Simulation summary

According to RPBE on r2SCAN geometries, an Ir dopant on a Zr site in ZrC (zirconium carbide) (space group Fm-3m) (remark: not checked against measurements) has a dissolution energy of Ir with elemental bulk Ir and Zr as reference states of 4.37 eV.

According to HSE06 on r2SCAN geometries, amorphous LaAlO3 with one added Ca atom (charge state +2, EF at midgap, averaged over the lowest-energy site of each cell) (remark: not checked against measurements; a learned potential made the glass) has an E_sol (ref. free Ca atom) of -5.06 eV.

At the RPBE on r2SCAN geometries level, an In dopant on a Rh site in RhSi (rhodium silicide) (space group Pnma) (rich limits from the elemental reference phases or the onset of spontaneous vacancy formation, neglecting secondary compound phases) (remark: not checked against measurements) shows a dissolution energy of In from bulk In (Rh-rich) of 3.01 eV and a dissolution energy of In from bulk In (Si-rich) of 1.43 eV.

According to r2SCAN meta-GGA, an extra Ag atom in amorphous Mo2C (relaxed from the largest voids, mean over sites) (remark: not checked against measurements; a learned potential made the glass) has a dissolution energy relative to bulk Ag of 2.61 eV.

At the PBEsol on r2SCAN geometries level, Ir on N's site in TiN (space group Fm-3m) (rich limits set by the pure elements or spontaneous vacancies, ignoring other compounds) (remark: not checked against measurements) shows a dissolution energy of Ir from bulk Ir (Ti-rich) of 5.19 eV and a dissolution energy of Ir from bulk Ir (N-rich) of 7.73 eV.

At the PBEsol on r2SCAN geometries level, interstitial Fe in Mo3Si (trimolybdenum silicide) (space group Pm-3n) (remark: not checked against measurements) shows a dissolution energy of Fe, referenced to bulk Fe of 4.63 eV.

According to r2SCAN+rVV10, one Kr atom in amorphous La2Si2O7 (at one cell's lowest site, centred 2.61 Å from the nearest atom of the undisturbed glass, closest contact Kr to O 2.85 Å) (remark: not checked against measurements; a learned potential made the glass) has a binding energy of the dissolved species in the host (free gas as zero, negative if bound) of 0.37 eV and a ZPE correction to E_sol of 0.02 eV.

At the PBEsol on r2SCAN geometries level, Sn on Pt's site in PtAl2 (space group Fm-3m) (remark: not checked against measurements) shows a dissolution energy of Sn with elemental bulk Sn and Pt as reference states of 2.69 eV.

According to RPBE on rescaled r2SCAN geometries, P bound to the W vacancy in WSi2 (tungsten disilicide) (space group I4/mmm) (P coordinated by 7 Si and 1 W, vacancy formation energy included, P from PH3 releasing H2, removed W referenced to elemental W) (remark: not checked against measurements; vacancy energies converge slowly with the cell's size in this crystal) has a dissolution energy neglecting zero-point vibrations of 4.88 eV and a ZPE-corrected solution energy (ZPE from r2SCAN) of 4.71 eV.

According to RPBE on r2SCAN geometries, an In dopant on a C site in MoC (molybdenum monocarbide) (space group P-6m2) (rich limits from the elemental reference phases or the onset of spontaneous vacancy formation, neglecting secondary compound phases) (remark: not checked against measurements) has a dissolution energy of In from bulk In (Mo-rich) of 8.83 eV and a dissolution energy of In from bulk In (C-rich) of 9.20 eV.

At the RPBE on r2SCAN geometries level, Sb on Si's site in Ni2Si (space group Pnma) (rich limits set by the pure elements or spontaneous vacancies, ignoring other compounds) (remark: not checked against measurements) shows a dissolution energy of Sb from bulk Sb (Ni-rich) of 0.48 eV and a dissolution energy of Sb from bulk Sb (Si-rich) of 2.02 eV.

According to DD-PBE0 on r2SCAN geometries, an extra Ga atom in amorphous Al3O3N (charge +2, Fermi level at mid-gap, mean over cells' lowest sites) (remark: not checked against measurements; a learned potential made the glass) has an E_sol (ref. free Ga atom) of -1.16 eV.

According to DD-PBE0 on r2SCAN geometries, an extra Co atom in amorphous sp²-bonded BN (charge -1, Fermi level at mid-gap, mean over cells' lowest sites) (remark: not checked against measurements; the glass is a bond-switching model; the guest binds to a flaw of the glass in some cells; the glass settled further in some cells) has an E_sol (ref. free Co atom) of -2.78 eV.

At the HSE06 on r2SCAN geometries level, amorphous Si3N4 with one added Zr atom (charge state +4, EF at midgap, averaged over the lowest-energy site of each cell) (remark: not checked against measurements; a learned potential made the glass; the guest binds to a flaw of the glass in some cells) shows an E_sol (ref. free Zr atom) of -3.66 eV.

At the optB86b-vdW on r2SCAN geometries level, an Y dopant on a Nb site in NbC (niobium carbide) (space group Fm-3m) (rich limits from the elemental reference phases or the onset of spontaneous vacancy formation, neglecting secondary compound phases) (remark: not checked against measurements) shows a dissolution energy of Y from bulk Y (Nb-rich) of -0.50 eV and a dissolution energy of Y from bulk Y (C-rich) of -0.63 eV.

According to r2SCAN+rVV10 on r2SCAN geometries, germanium interstitial in amorphous SiBCN with 8% hydrogen (charge state +4, EF at midgap, averaged over the lowest-energy site of each cell) (remark: not checked against measurements; the glass is a bond-switching model; the guest binds to a flaw of the glass in some cells; charge or spin leaves the guest in some cells; the glass settled further in some cells) has a dissolution energy relative to bulk Ge of 5.06 eV and an E_sol (ref. free Ge atom) of 1.00 eV.

According to PBEsol on r2SCAN geometries, a Sb dopant on a Ti site in TiTaN2 (space group I41/amd) (chemically ordered alloy) (remark: not checked against measurements) has a dissolution energy of Sb with elemental bulk Sb and Ti as reference states of 8.07 eV.

According to r2SCAN meta-GGA, amorphous SnO2 with one added Ir atom (charge state -1, EF at midgap, averaged over the lowest-energy site of each cell) (remark: not checked against measurements; a learned potential made the glass; charge or spin leaves the guest in some cells) has a dissolution energy relative to bulk Ir of 2.08 eV and an E_sol (ref. free Ir atom) of -5.02 eV.

At the PBEsol on r2SCAN geometries level, amorphous MoN with one added K atom (initially placed in the largest voids and relaxed, averaged over sites) (remark: not checked against measurements; a learned potential made the glass; the glass settled further at some sites; an estimate, as the glass settled further at some sites) shows a dissolution energy relative to bulk K of 1.98 eV.

According to PBEsol on r2SCAN geometries, a Ti dopant on a vanadium site in VN (vanadium nitride) (space group P-6m2) (remark: not checked against measurements) has a dissolution energy of Ti with elemental bulk Ti and V as reference states of -0.21 eV.

According to RPBE on r2SCAN geometries, a Ni dopant on a Ta site in Ta5N6 (space group P63/mcm) (most favorable crystallographically distinct site) (remark: not checked against measurements) has a dissolution energy of Ni with elemental bulk Ni and Ta as reference states of 1.85 eV.

According to r2SCAN meta-GGA, an extra Zr atom in amorphous TiB2 (relaxed from the largest voids, mean over sites) (remark: not checked against measurements; a learned potential made the glass; the glass settled further at some sites; an estimate, as the glass settled further at some sites) has a dissolution energy relative to bulk Zr of -1.38 eV.

At the RPBE on r2SCAN geometries level, a Sn dopant on a Si site in TaSi2 (tantalum disilicide) (space group P6222) (rich limits from the elemental reference phases or the onset of spontaneous vacancy formation, neglecting secondary compound phases) (remark: not checked against measurements) shows a dissolution energy of Sn from bulk Sn (Ta-rich) of 1.10 eV and a dissolution energy of Sn from bulk Sn (Si-rich) of 1.77 eV.

At the r2SCAN meta-GGA level, an In dopant on a Nb site in Nb4N3 (space group I4/mmm) (most favorable crystallographically distinct site) (remark: not checked against measurements) shows a dissolution energy of In with elemental bulk In and Nb as reference states of 3.47 eV.